First-principles data

r2SCAN+rVV10 on rescaled r2SCAN geometries gives O bound to a monovacancy in cubic Ag (space group Fm-3m) (remark: not checked against measurements) a log₁₀(N_vac/N_host) for a trapped O fraction of 0.5 at T = 100 °C of -8.4, a log₁₀(N_vac/N_host) for a trapped O fraction of 0.5 at T = 400 °C of -5.2 and a log₁₀(N_vac/N_host) for a trapped O fraction of 0.5 at T = 800 °C of -3.8.

RPBE on rescaled r2SCAN geometries predicts that one O atom captured by the B monovacancy in hexagonal TiB2 (space group P6/mmm) (remark: not checked against measurements) has a log₁₀(N_vac/N_host) for a trapped O fraction of 0.5 at T = 100 °C of -43.8, a log₁₀(N_vac/N_host) for a trapped O fraction of 0.5 at T = 400 °C of -24.6 and a log₁₀(N_vac/N_host) for a trapped O fraction of 0.5 at T = 800 °C of -15.7.

r²SCAN predicts that one O atom captured by the Ir monovacancy in orthorhombic IrSi (space group Pnma) (remark: not checked against measurements) has a log₁₀(N_vac/N_host) for a trapped O fraction of 0.5 at T = 100 °C of -32.1, a log₁₀(N_vac/N_host) for a trapped O fraction of 0.5 at T = 400 °C of -17.7 and a log₁₀(N_vac/N_host) for a trapped O fraction of 0.5 at T = 800 °C of -11.1.

r²SCAN predicts that one O atom captured by the Si monovacancy in cubic CoSi (space group P2_13) (remark: not checked against measurements) has a log₁₀(N_vac/N_host) for a trapped O fraction of 0.5 at T = 100 °C of -29.0, a log₁₀(N_vac/N_host) for a trapped O fraction of 0.5 at T = 400 °C of -16.3 and a log₁₀(N_vac/N_host) for a trapped O fraction of 0.5 at T = 800 °C of -10.5.

PBEsol on rescaled r2SCAN geometries gives one O atom captured by the Al monovacancy in trigonal Ni2Al3 (space group P-3m1) (energetically preferred site on the Al sublattice) (remark: not checked against measurements; includes the vacancy's move to another kind of site) a log₁₀(N_vac/N_host) for a trapped O fraction of 0.5 at T = 100 °C of -11.5, a log₁₀(N_vac/N_host) for a trapped O fraction of 0.5 at T = 400 °C of -6.5 and a log₁₀(N_vac/N_host) for a trapped O fraction of 0.5 at T = 800 °C of -4.2.

PBEsol on rescaled r2SCAN geometries gives O trapped at a vacancy of N in HfN (space group Fm-3m) (remark: not checked against measurements) a log₁₀(N_vac/N_host) for a trapped O fraction of 0.5 at T = 100 °C of -54.5, a log₁₀(N_vac/N_host) for a trapped O fraction of 0.5 at T = 400 °C of -30.5 and a log₁₀(N_vac/N_host) for a trapped O fraction of 0.5 at T = 800 °C of -19.5.

RPBE on rescaled r2SCAN geometries gives O trapped at a vacancy of Ni in NiAl (space group Pm-3m) (remark: not checked against measurements) a log₁₀(N_vac/N_host) for a trapped O fraction of 0.5 at T = 100 °C of -18.1, a log₁₀(N_vac/N_host) for a trapped O fraction of 0.5 at T = 400 °C of -9.8 and a log₁₀(N_vac/N_host) for a trapped O fraction of 0.5 at T = 800 °C of -6.0.

r2SCAN+rVV10 on rescaled r2SCAN geometries predicts that O trapped at a vacancy of Al in Ti2AlC (space group P63/mmc) (remark: not checked against measurements) has a log₁₀(N_vac/N_host) for a trapped O fraction of 0.5 at T = 100 °C of -8.2, a log₁₀(N_vac/N_host) for a trapped O fraction of 0.5 at T = 400 °C of -5.0 and a log₁₀(N_vac/N_host) for a trapped O fraction of 0.5 at T = 800 °C of -3.5.

PBEsol on rescaled r2SCAN geometries gives one O atom captured by the Si monovacancy in cubic Ni3Si (space group Pm-3m) (remark: not checked against measurements) a log₁₀(N_vac/N_host) for a trapped O fraction of 0.5 at T = 100 °C of -22.7, a log₁₀(N_vac/N_host) for a trapped O fraction of 0.5 at T = 400 °C of -13.0 and a log₁₀(N_vac/N_host) for a trapped O fraction of 0.5 at T = 800 °C of -8.6.

RPBE on rescaled r2SCAN geometries predicts that one O atom captured by the Si monovacancy in hexagonal Pd2Si (space group P-62m) (energetically preferred site on the Si sublattice) (remark: not checked against measurements) has a log₁₀(N_vac/N_host) for a trapped O fraction of 0.5 at T = 100 °C of -7.9, a log₁₀(N_vac/N_host) for a trapped O fraction of 0.5 at T = 400 °C of -4.5 and a log₁₀(N_vac/N_host) for a trapped O fraction of 0.5 at T = 800 °C of -2.9.